First-principles data

| crystal | symmetry | theory | result |
|---|---|---|---|
| KSn$_{4}$Se$_{8}$ | R$\bar{3}$m, #166 | r2SCAN+rVV10, quasi-harmonic to first order | constant-volume thermal pressure coefficient at 300 K from the r2SCAN functional 0.71 MPa/K; r2SCAN Grüneisen parameter γ at 300 K 0.57; α$_{V}$/3 at 300 K (r2SCAN) 19.0 ×10⁻⁶ K⁻¹ |
| Pr4Bi3 | I-43d | r2SCAN+rVV10, quasi-harmonic to first order | constant-volume thermal pressure coefficient at 300 K from the r2SCAN functional 1.93 MPa/K; mode-averaged Gruneisen parameter ⟨γ⟩ at T = 300 K (vdW-corrected r2SCAN) 1.51; direction-averaged linear CTE at 300 K (r2SCAN+rVV10) 11.5 ×10⁻⁶ K⁻¹ |